Within HSE, K2TaNbO6 [#44] is found to have an energy of mixing from KNbO3 and KTaO3 in the Amm2 structure of 3.706 meV/atom.

Within GGA-PBEsol, a slab model of the (110) surface of lanthanum monoantimonide (thickness of about 15 Å, with substitution of the outermost La by Gd) is found to have a magnetic moment of 1.48 μB/atom.

Within MS-B86bl, the (100) surface plane of Hf2Ti4In3 [#12] (20.7 Å thin film) is found to have a density of states within about 0.2 eV of the Fermi level of 0.899 states/eV per atom.

A neutral gold antisite on the thorium site in K2ThAu2Te4 [#12] (36-atom cell, chemical potentials of the pure elements) was studied in SCAN+rVV10 (remark: doubtful: it includes the strain energy of another functional's geometry), where its formation energy equals 5.86 eV.

A neutral vacant tantalum site (site 4 of 5) in Hf2Ta5MoC6 [#1] (28-atom simulation cell) was studied in AM05, where its density of states within about 0.4 eV of the Fermi level equals 0.340 states/eV per atom.

Within HSE, the (100) surface of BaSrSi [Pnma] (4.2 Å film) is found to have a theoretical smallest direct gap of 0.542 eV.

Within GGA-PBEsol, nitrogen at the oxygen position (site 2 of 9) in US2O9 [#2] (doped with 5.56% nitrogen) is found to have a lattice constant a of 6.598 Å, a lattice constant b of 6.871 Å, a lattice constant c of 8.102 Å, a mean distance from the doped site to its nearest neighbour of 1.786 Å and a change in volume per atom of -0.234 %.

Tellurium at the selenium position in Ag2CdSnSe4 [#121] (sublattice concentration 1/20) was studied in mBEEF (remark: doubtful: it includes the strain energy of another functional's geometry), where its substitution energy equals 0.22 eV.

Within r²SCAN, Cd5SSeTe3 [Cm] is found to have a lattice constant a of 7.764 Å, a lattice constant b of 4.483 Å and a lattice constant c of 18.50 Å.

Within HSE, a slab model of the (110) surface of Rb2MnCu2Te4 (thickness: approx. 8 Å, indexing: ordered cell, substitution: Se for outermost Te) is found to have a theoretical band gap of 0.00 eV.

Carbon at the nitrogen position (site 1 of 2) in Ga5AlN2As4 [#8] (sublattice concentration 1/6) was studied in GGA-PBEsol (remark: doubtful: it relaxed to a cell whose proportions differ from the given one's by over 8%), where its density of states within about 0.4 eV of the Fermi level equals 0.121 states/eV per atom.

Ni24CrGe11 [P-62m] was studied in GGA-PBEsol, where its density of states within about 0.4 eV of the Fermi level equals 0.655 states/eV per atom, its spin polarisation near the Fermi level equals 12.16 % and its largest spin moment on one atom equals 2.302 μB.

Within r²SCAN, Y2PdAuAl4 [#38] is found to have a density of states within about 0.4 eV of the Fermi level of 0.264 states/eV per atom.

Within SCAN+rVV10, MnSe [P63mc] (remark: not the ground state; doubtful: it includes the strain energy of another functional's geometry) is found to have a formation energy of -0.76 eV/atom. Experiment gives MnSe (Fm-3m) a formation enthalpy of -178 kJ/mol.

Within r²SCAN, tantalum at the germanium position in ilmenite-type zinc metagermanate (sublattice concentration 1/8) is found to have a lattice constant a of 5.031 Å, a lattice constant c of 13.92 Å, a mean distance from the doped site to its 6 nearest neighbours of 2.000 Å and a change in volume per atom of 3.118 %.

The (110) surface plane of Sc4AsSe4 [#87] (6.0 Å thin film) was studied in r²SCAN, where its density of states within about 0.2 eV of the Fermi level equals 0.664 states/eV per atom.

Within r2SCAN+D3(BJ)-ATM, a neutral germanium antisite on the platinum site in a sheet of Ge2PtS2Te2 (35-atom cell, chemical potentials of the pure elements) (remark: doubtful: it includes the strain energy of another functional's geometry) is found to have a formation energy of 2.05 eV.

Within DFT-LDA, HfTiSe2Te2 [P-3m1] is found to have a density of states within about 0.4 eV of the Fermi level of 0.519 states/eV per atom.

Within r²SCAN, 4H-Ag [P63/mmc] is found to have a density of states within about 0.4 eV of the Fermi level of 0.247 states/eV per atom.

Within WC, Ti4CO3 [#221] is found to have a volume of 9.6 Å³/atom.

The (11-20) surface of Cs3RbNa2As2 [P3m1] (5.4 Å film) was studied in r²SCAN, where its surface energy equals 0.19 J/m2.

Within GGA-PBEsol, a neutral platinum antisite on the silicon site in CaPt2ZnSi [#129] (30-atom cell, chemical potentials of the pure elements) is found to have a formation energy of 1.41 eV.

Within optB86b-vdW, LiCO2 [#14] is found to have a theoretical widest gap near the Fermi level of 3.907 eV and a theoretical gap between filled and empty levels of 3.907 eV.

Within HISS, the (10-10) surface plane of cadmium carbodiimide [#166] (6.1 Å thin film) is found to have a theoretical smallest direct gap of 2.068 eV.

Within HISS, La4PdPSeS [P2/m] is found to have a volume of 27.5 Å³/atom.

Sc6Ge2PS3 [#12] was studied in r2SCAN+SOC, where its density of states within about 0.4 eV of the Fermi level equals 0.231 states/eV per atom.

Within r²SCAN, a neutral vacant calcium site in CaMg2S3 [#164] (24-atom simulation cell) is found to have a mean outward shift of the defect site's first shell of neighbours of 0.036 Å and a largest shift of a host atom of 0.058 Å.

Lead at the bismuth position in a sheet of GeBiSbTe4 (sublattice concentration 1/4) was studied in r²SCAN (remark: doubtful: the k-mesh, or the interpolation on it, may be too coarse), where its work function equals 5.25 eV.

Within BEEF-vdW, a neutral Se vacancy (site 2 of 2) in ZrSe2Br2 [C2/m] (30-atom cell) is found to have a theoretical widest gap near the Fermi level of 1.400 eV and a theoretical gap between filled and empty levels of 1.400 eV.

U4SbPN4 [Cmmm] was studied in SevenNet-l3i5 (machine-learned potential), where its bulk modulus equals 104 GPa.

Within GGA-PBEsol, the (100) surface plane of Hf2In5 [#127] (10.2 Å thin film) is found to have a theoretical band gap of 0.00 eV.

NbV2W3Mo6 [#65] was studied in HSE, where its theoretical band gap equals 0.00 eV.